Calculated properties

When monoclinic AlS (aluminum monosulfide) [P2/m] is calculated with DFT (r2SCAN), the density is 2.09 g/cm³ and the atomization energy per atom is 4.26 eV atom⁻¹.